[DFT-PBEsol] N3 Nb2 Si1 (space group P-3m1) (remark: doubtful: it includes the strain energy of another functional's geometry): heat of formation = -0.91 eV/atom
[DFT-r2SCAN] ordered CdS0.1Se0.9 (space group Cm): orientationally averaged effective hole mass (harmonic average) = 0.249 m_e
[DFT-PBEsol] Ge2 O8 Si1 Sn1 (space group P2/m), +1% (001) biaxial strain: longest Si–neighbour distance in the first coordination sphere = 1.866 Å, (001) out-of-plane strain = -1.109 %
[DFT-PBE] Sn1 Te2 Zn1, sheet (remark: doubtful): EA = 4.57 eV
[PBE+U] Li5CoMn2O8 (space group C2): heat of formation = -2.06 eV/atom
[DFT-r2SCAN] C5Si (space group P3m1), +1.5% biaxial strain in the (0001) plane, other dimensions held: orientationally averaged effective hole mass (harmonic average) = 0.484 m_e, total energy per atom referenced to zero strain = 7.844 meV atom⁻¹, average in-plane normal stress (+ tensile, − compressive) = 11.50 GPa
[Stillinger-Weber (force field)] Cd3 Se1 Te2 (space group Imm2): wavenumber of the lowest-lying optical phonon at the Brillouin zone centre (negative if imaginary) = 67.07 cm⁻¹
[DFT-PBE] Pt1 S2 Se2 V1 (space group P-3m1): total magnetic moment per atom = 0.18 μB/atom
[HSE06@PBE] Al1 Ga1 In2 O6 (space group R3): theoretical minimum direct band gap = 3.926 eV
[PET-OMAD-S (machine-learned potential)] ordered GaAs0.4Sb0.6 (space group R3m), [0001] axis strained uniaxially by -3%: average volume per atom = 25.7 Å3/atom
[AM05] cubic Laves phase CaPd2, at p = 3 GPa: DOS within ~0.2 eV of EF = 0.575 states/eV per atom
[revPBE] Al2 O6 Ti1 Y1 (space group P4/mmm), cell parameters taken from LuYAl2O6: total magnetic moment per atom = 0.10 μB/atom